First-principles data

formula	space group	case	theory	result
NbWS4	-	sheet, +1.6% biaxial strain in its plane	GGA-PBE	D(E) averaged from about 0.2 eV below to about 0.2 eV above EF 0.425 states/eV per atom; ΔE vs. the undeformed cell 6.652 meV/atom; average in-plane stress (tensile positive) 2.349 N/m
MoTaHfSi6	P2, No. 3	-	GGA-PBEsol	D(E) averaged from about 0.2 eV below to about 0.2 eV above EF 0.284 states/eV per atom
ordered W0.5Mo0.5C	Pmm2, No. 25	-	PW91	D(E) averaged from about 0.2 eV below to about 0.2 eV above EF 0.188 states/eV per atom; ⟨vF⟩ 4.990 10⁵ m/s
ordered RuCl0.5Br2.5	Amm2, No. 38	-	GGA-PBE	D(E) averaged from about 0.2 eV below to about 0.2 eV above EF 0.730 states/eV per atom